First-principles data

- β-Si3N4(0001) with 6.0 NH2 and 6.0 NH per nm², band of the antisymmetric C-H stretch of CH3 bonded to C (4 modes per cell) at the reacting site after the step Ru(dmbd)(CO)3 → Ru(dmbd)(CO)2* + CO (dmbd = 2,3-dimethylbutadiene), 1.5 nm² cell: rev-vdW-DF2 (remark: such values missed their lab check in r2SCAN+rVV10; the product may have lower forms) intensity-weighted band center in the harmonic approximation 3000 cm-1
- clean Ru(0001) surface, band of the antisymmetric Ru-O stretch of O bonded to two Ru (one mode per cell) at the reacting site after the step RuO4 → RuO3* + O*, A_cell = 1.0 nm²: r²SCAN+rVV10 (remark: such values missed their lab check in r2SCAN+rVV10; the product may have lower forms) harmonic frequency 485 cm-1
- clean Al(111) surface, band of the skeletal bend at C bonded to Mo and O (mixed with the skeletal bend at Mo bonded to three Al and five C; the highest in wavenumber of 4 such; 3 modes per cell) at the reacting site after the step Mo(CO)6 → Mo(CO)5* + CO*, A_cell = 1.1 nm²: rev-vdW-DF2 (remark: such values missed their lab check in r2SCAN+rVV10; the product may have lower forms) intensity-weighted band center in the harmonic approximation 580 cm-1
- wurtzite GaN (P63mc, No. 186), Be_{i}–Mn_{Ga}, charge +2, Cs symmetry, local vibrational mode: the 3rd highest of 7, mostly of atoms other than the defect's Be, in a phonon gap: RPBE at r²SCAN's lattice (remark: its lab check passed, but had no case like this) harmonic vibrational frequency 504 cm-1
- SiO2(101) (α-cristobalite, 4.9 single silanols/nm²), band of the bend of OH bonded to Al (mixed with the symmetric Al-O stretch of OH bonded to Al; skeletal bend at Al bonded to four O; the higher in wavenumber of 2 such; one mode per cell) at the reacting site before the step Al-O-H* + HfCl4 → Al-O-HfCl3* + HCl (earlier: AlMe3 monomer binds at O-H and loses Me as CH4, then H2O replaces the grafted group's Me with OH, releasing CH4 (twice)), A_cell = 1.6 nm²: DFT (PBEsol) (remark: such values missed their lab check in r2SCAN+rVV10; less sure, as it couples to atoms that were held) harmonic frequency 791 cm-1
- hydroxylated hexagonal La2O3(0001), with 10.0 OH per nm², band of the bend of OH bonded to two La (mixed with the bend of OH bonded to three La; one mode per cell) at the reacting site after the step O-H* + MoO2Cl2 → O-MoO2Cl* + HCl, 1.2 nm² cell: rev-vdW-DF2 (remark: such values missed their lab check in r2SCAN+rVV10; one of several forms of this termination; the product may have lower forms; less sure, as it couples to atoms that were held) harmonic frequency 514 cm-1
- C-type Y2O3, V_{Y}–N_{O}, charge +2, C1 symmetry, local vibrational mode: the 3rd highest of 3: RPBE at r²SCAN's lattice (remark: its lab check passed, but had no case like this) harmonic vibrational frequency 778 cm-1
- diamond-cubic Ge (Fd-3m, No. 227), O_{i}–F_{i}, at the measured lattice, charge +1, Cs symmetry, local vibrational mode: the highest of 4, an asymmetric Ge-O-Ge stretch: DFT (PBEsol) harmonic frequency calculated in the 64-atom host supercell with one k-point 703 cm-1
- W(110), with half a layer of O in threefold hollows (2×1), band of the rock of CH3 bonded to Si (mixed with the antisymmetric Si-C stretch of CH3 bonded to Si; the 2nd highest in wavenumber of 3 such; 2 modes per cell) at the reacting site after the step SiMe3(NMe2) → SiMe3* + NMe2*, 1.1 nm² cell: DFT (PBEsol) (remark: such values missed their lab check in r2SCAN+rVV10; the product may have lower forms) intensity-weighted band center in the harmonic approximation 735 cm-1
- amorphous Al2O3 with 7.2 OH per nm², band of the O-H stretch of OH bonded to two Al (the higher in wavenumber of 2 such; one mode per cell), 1.1 nm² cell: rev-vdW-DF2 (remark: such values missed their lab check in r2SCAN+rVV10; one small patch, and a learned potential made the glass) harmonic frequency 3741 cm-1
- Si(001)-(2×1):H surface, band of the Si-B stretch of BH2 bonded to two Si (the lower in wavenumber of 2 such; one mode per cell) at the reacting site after the step BH3(g) + H* → BH2* + H2(g) (at a surface Si atom), A_cell = 2.4 nm²: DFT (PBEsol) (remark: other bonds also changed, which the equation doesn't show; the product may have lower forms) harmonic frequency 487 cm-1
- zinc-blende GaP (F-43m, No. 216), V_{Ga}–Si_{Ga}, charge 0, Cs symmetry, local vibrational mode: the 2nd highest of 4: PBEsol at r²SCAN's lattice (remark: the ground state's spin is unsure) harmonic frequency calculated in the 64-atom host supercell with one k-point 431 cm-1
- otherwise clean Si0.25Ge0.75(001)-2×1, band of the bend of SiH bonded to two Ge and Si (the higher in wavenumber of 2 such; one mode per cell) at the reacting site before the step Cl* + H* → HCl(g) (at neighbouring atoms of two dimers in one row (Si-Cl and Si-H)), A_cell = 2.5 nm²: r²SCAN+rVV10 harmonic frequency 613 cm-1, harmonic band position after H → D exchange 452 cm-1
- bare AlN(10-10), band of the symmetric N-C stretch of CH3 bonded to N (the higher in wavenumber of 2 such; 3 modes per cell) at the reacting site after the step Hf(NMe2)4 → Hf(NMe2)3* + NMe2*, 0.9 nm² cell: HSE06-D3(BJ) (remark: the product may have lower forms) intensity-weighted band center in the harmonic approximation 977 cm-1
- hydroxylated m-HfO2(-111) with 2.3 terminal and 2.3 bridging OH groups per nm², band of the Mo-O stretch of O bonded to Mo (the higher in wavenumber of 2 such; one mode per cell) at the reacting site after the step O-H* + MoOCl4 → O-MoOCl3* + HCl, A_cell = 1.3 nm²: DFT (PBEsol) (remark: such values missed their lab check in r2SCAN+rVV10; other bonds also changed, which the equation doesn't show; the product may have lower forms) harmonic frequency 996 cm-1
- amorphous InGaZnO4 with 6.9 OH per nm², band of the Ga-O stretch of OH bonded to Ga (one mode per cell) at the reacting site before the step O-H* + O-Si(SiCl3)Cl2* → (O)2Si(SiCl3)Cl* + HCl (earlier: Si2Cl6 binds at O-H and loses Cl as HCl; SiCl3 = trichlorosilyl), 1.2 nm² cell: rev-vdW-DF2 (remark: such values missed their lab check in r2SCAN+rVV10; one small patch, and a learned potential made the glass) harmonic frequency 597 cm-1